Mg6NPSb2 (Fm-3m)
functional: r2SCAN+SOC
valence split off energy: 0.44 eV
valence spin splitting: 0.00 meV
valence spin splitting coefficient α: 0.00 eV Å
conduction spin splitting: 0.00 meV
conduction spin splitting coefficient α: 0.00 eV Å

AlGeO6Pa (P-31c)
functional: r²SCAN
electrons per atom (filled shells, Ge 4s): 0.6
band centre from the valence band top (filled shells, Ge 4s): -7.25 eV
electrons per atom (filled shells, Ge 4p): 0.9
band centre from the valence band top (filled shells, Ge 4p): -4.44 eV
electrons per atom (filled shells, O 2p): 4.9
band centre from the valence band top (filled shells, O 2p): -2.41 eV

Br6KMgTl (P-31c)
functional: r2SCAN+rVV10
electrons per atom (filled shells, K 3p): 6.0
band centre from the valence band top (filled shells, K 3p): -11.68 eV
electrons per atom (filled shells, Tl 6s): 1.1
band centre from the valence band top (filled shells, Tl 6s): -5.36 eV
electrons per atom (filled shells, Tl 6p): 1.4
electrons per atom (filled shells, Br 4p): 5.5

Al4AuNi (P4/mmm)
functional: r²SCAN
permittivity at 633 nm (ε1): -8.3
permittivity at 633 nm (ε2): 4.2

Ba2Bi2Mg (Ibam)
functional: r2SCAN+rVV10
energy above hull: 0.0 meV/atom
cohesive energy: 3.30 eV/atom
density: 6.08 g/cm³
formation energy with spin-orbit coupling: -1.004 eV/atom

C12H18AgN5O3S (Pmn2_1)
functional: r2SCAN+rVV10
mean Bader charge (Ag): 0.60 e
mean Bader charge (C): 0.32 e
mean Bader charge (O): -1.42 e
mean Bader charge (N): -1.11 e
mean Bader charge (H): 0.11 e
mean Bader charge (S): 3.34 e

Cr3MnSe8Tl3 (R-3m)
functional: HSE
theoretical band gap: 0.00 eV

Fe4La2O11Ra2 (Cmmm)
functional: r2SCAN+U
distance to the next valence band of its spin: 0.00 eV

CsCuHfSeTe2 (P2_1/m)
functional: r2SCAN+rVV10
nearest neighbours (Cu–Te): 2.61 Å
nearest neighbours (Hf–Se): 2.72 Å
nearest neighbours (Cs–Se): 3.55 Å

Ge6Ta2W (C222)
functional: r²SCAN
states at the Fermi level per eV per atom of its element (Ta 5d): 0.56
states at the Fermi level per eV per atom of its element (W 5d): 0.55
states at the Fermi level per eV per atom of its element (Ge 4s): 0.018
states at the Fermi level per eV per atom of its element (Ge 4p): 0.072

Rh3Zn5 (Cmmm)
functional: r²SCAN
elastic constant (C11): 166 GPa
elastic constant (C12): 177 GPa
elastic constant (C13): 150 GPa
elastic constant (C22): 267 GPa
elastic constant (C23): 92.4 GPa
elastic constant (C33): 275 GPa

Ag3(PF6)Br2 (C2/m)
functional: HSE
theoretical least direct gap: 3.20 eV
theoretical band gap with spin-orbit coupling: 3.18 eV

Cs4MnSe4 (Ccce)
functional: r2SCAN+rVV10
formation energy: -1.17 eV per atom

Rb2SiTe3 (P-1)
functional: r2SCAN+rVV10
theoretical band gap: 1.38 eV

B3NbW (Cmcm)
functional: r²SCAN
mean Bader charge (Nb): 1.44 e
mean Bader charge (W): 0.82 e
mean Bader charge (B): -0.75 e

CoNi4Rh2Ir (P2/m)
functional: r²SCAN
sizes of spin moments (with spin-orbit coupling, Co): 1.99 μB
sizes of spin moments (with spin-orbit coupling, Rh): 0.60 μB
sizes of spin moments (with spin-orbit coupling, Ir): 0.60 μB
net spin moment (with spin-orbit coupling): 7.05 μB per formula unit

Ca3Cu2Zn9 (Immm)
functional: r²SCAN
electrons per atom (filled shells, Cu 3d): 9.8
band centre from the Fermi level (filled shells, Cu 3d): -3.08 eV
electrons per atom (filled shells, Zn 3d): 10
band centre from the Fermi level (filled shells, Zn 3d): -7.47 eV

N2STh2 (P-3m1)
functional: r²SCAN
distance to the next valence band: 0.83 eV

NiTe5V (Cmcm)
functional: r2SCAN+rVV10
states at Fermi level with spin-orbit coupling: 0.35 per eV per atom

Mn2MoTa3 (P4/mmm)
functional: r²SCAN
nearest neighbours (Ta–Mn): 2.66 Å
nearest neighbours (Ta–Mo): 2.74 Å

Li5Nb6O18 (P1)
functional: r²SCAN
nearest neighbours (Nb–O): 1.84 Å
nearest neighbours (Li–O): 1.97 Å

Cd2IrNa2O6 (C2/m)
functional: HSE
theoretical least direct gap: 1.62 eV

KUVO6 (P21/c)
functional: r²SCAN
formation energy: -2.92 eV per atom

Ca11Au4Sn9 (Cmmm), 119Sn Mössbauer spectrum
functional: r²SCAN
mean isomer shift against CaSnO3 or SnO2: 2.13 mm/s